According to transition-state theory on r²SCAN+rVV10, the reaction Si-O + NH3 → Si-NH2 + H-O of one molecule with one Si-O bond in Si$_{27}$C$_{18}$O$_{45}$H$_{54}$ model of porous organosilicate glass (SiCOH) with two methyls for every three silicon atoms (for one 1.64 Å Si–O bond selected for low transition-state energy, attacked Si coordinated by 3 O and 1 C, leaving O by 2 Si, Si–O–Si angle 128°) (remark: not checked against measurements; the glass is a bond-switching model; no tunnelling or back reaction) has a base-10 logarithm of the ZPE-inclusive rate prefactor in s⁻¹ at 25 °C of 11.5, an intrinsic rate constant at 400 °C with the molecule in place at the bond (log10 of the value in s⁻¹) of 3.1, a log10 of the rate in s⁻¹, normalized per bond, at the equilibrium gas loading for 1 bar and 400 °C of -2.6, a base-10 logarithm of the ZPE-inclusive rate prefactor in s⁻¹ at 400 °C of 11.3, an intrinsic rate constant at 900 °C with the molecule in place at the bond (log10 of the value in s⁻¹) of 6.5 and a log10 of the rate in s⁻¹, normalized per bond, at the equilibrium gas loading for 1 bar and 900 °C of 0.8.
At the B2GP-PLYP-D3(BJ)//ωB97X-D3(BJ) level, the fragmentation of gaseous Mg(O$_2$CH)$_2$ into Mg(O$_2$CH) and O$_2$CH⁻ upon electron capture (remark: not checked against measurements) shows a thermochemical onset at 0 K of 2.14 eV.
At the PBE0-D3(BJ)//ωB97X-D3(BJ) level, dissociative electron attachment to gas-phase GaCl(PH$_3$) yielding Ga(PH$_3$)⁻ + Cl (remark: not checked against measurements) shows a thermochemical onset at 0 K of 4.18 eV.
According to r²SCAN-D4//ωB97X-D3(BJ), the reactant complex of the gas-phase abstraction Pt(MeCp)(CH3)3 + NH2 → Pt(cyclo[C(CH2)CHCHCHCH])(CH3)3 + NH3 (spin doublet) (remark: not checked against measurements) has an enthalpy at 298 K with respect to the infinitely separated reactants of -10.2 kJ mol⁻¹.